First-principles data

formula & theory & remark & result \\
\hline
HfO₂(001) [Pbca]/ZnO(101̄0) [P6₃mc] & r2SCAN+rVV10 & - & work of separation 1.67 J/m²; shortest distance across 1.95 Å; interface dipole 0.405 eV \\
Hg0.25Cd0.5625Mg0.1875S/ZnSe0.75Te0.25 on GaAs(110) & HSE06 + spin-orbit coupling & - & electron barrier from the first layer into the second 0.934 eV; hole barrier from the first layer into the second -0.866 eV; calculated first layer's gap 1.88 eV; calculated second layer's gap 1.95 eV \\
SrMg(110) [Pm3̄m]/TiO₂(101) [I4₁/amd] Schottky contact & r2SCAN+rVV10 with HSE06 band edges & this method failed a lab check: a barrier's change between two metals on one substrate & electron barrier 0.0240 eV; hole barrier 3.57 eV \\
film of In₄Sn₃O₁₂(001) [P1̄] on BaCu₂S₂(001) [Pnma] & r2SCAN+rVV10 with HSE06 band edges & - & valence offset (film less substrate) -2.73 eV; conduction offset (film less substrate) -1.98 eV \\
film of NaScO₂(0001) [R3̄m] on MgCl₂(0001) [P3̄m1] & r2SCAN+rVV10 with HSE06 band edges & - & valence offset (film less substrate) 5.95 eV; conduction offset (film less substrate) 4.74 eV \\
Fm-3m Al(100) on I23 Bi12GeO20(100) & r2SCAN+rVV10 & this method failed a lab check: work of separation & work of separation 1.77 J/m² \\
film of Ba₂PbO₄(001) [I4/mmm] on KHgF₃(110) [Pm3̄m] & r2SCAN+rVV10 with HSE06 band edges & - & valence offset (film less substrate) 0.293 eV; conduction offset (film less substrate) 0.536 eV \\
monolayer MoSSe (S side down) on In(001) & r2SCAN+rVV10 & - & unrelaxed work of separation 0.445 J/m²; spacing 3.07 Å; work function of the contact 4.09 eV; change of vacuum level on adding the sheet -0.0995 eV \\